Crystal	Space group	Theory	Result	experimental value
Ca2FeN2	C2/m	r2SCAN	volumetric mass density 3.49 g/cc; energy relative to the most stable decomposition products -27 meV per atom; E_coh per atom 4.58 eV per atom	-
Sn3Se4	R-3m	r2SCAN	volumetric mass density 5.85 g/cc; energy relative to the most stable decomposition products 44 meV per atom; E_coh per atom 3.24 eV per atom; electronic DOS g(EF) 0.37 per eV per atom	-
Ca4Bi2O9	P-3c1	r2SCAN	volumetric mass density 5.53 g/cc; energy relative to the most stable decomposition products 7 meV per atom; E_coh per atom 4.82 eV per atom	-
24R-SiC	R3m	r²SCAN+rVV10	volumetric mass density 3.23 g/cc; energy relative to the most stable decomposition products -324 meV per atom; E_coh per atom 6.59 eV per atom	SiC (6H, P63mc): density = 3.21 g/cm³; SiC (phase not stated): cohesive energy = 283 kcal/mol (heat of vaporization)
AgAlP2Se6	C2	r²SCAN+rVV10	volumetric mass density 4.72 g/cc; energy relative to the most stable decomposition products -41 meV per atom; E_coh per atom 3.40 eV per atom	-
Cd3(AsO4)2	P2_1/c	r²SCAN+rVV10	volumetric mass density 5.71 g/cc; energy relative to the most stable decomposition products -14 meV per atom; E_coh per atom 4.00 eV per atom	-
TaPdSi	Pnma	r2SCAN	volumetric mass density 11.70 g/cc; energy relative to the most stable decomposition products 35 meV per atom; E_coh per atom 6.18 eV per atom; electronic DOS g(EF) 0.52 per eV per atom	-
MoP2	Cmc21	r2SCAN	volumetric mass density 5.92 g/cc; energy relative to the most stable decomposition products -21 meV per atom; E_coh per atom 4.69 eV per atom; electronic DOS g(EF) 0.17 per eV per atom	-
Sr3Si4	Immm	r2SCAN	volumetric mass density 3.50 g/cc; energy relative to the most stable decomposition products 14 meV per atom; E_coh per atom 3.92 eV per atom; electronic DOS g(EF) 0.52 per eV per atom	-
Bi4O4Se3	Amm2	rev-vdW-DF2	volumetric mass density 8.62 g/cc; energy relative to the most stable decomposition products 39 meV per atom	-
Ti3ZnO	Pm-3m	r2SCAN	volumetric mass density 5.47 g/cc; energy relative to the most stable decomposition products 66 meV per atom; E_coh per atom 4.91 eV per atom; electronic DOS g(EF) 0.40 per eV per atom	-
SrTiN2	P4/nmm	r2SCAN	volumetric mass density 4.68 g/cc; energy relative to the most stable decomposition products -134 meV per atom; E_coh per atom 5.62 eV per atom	-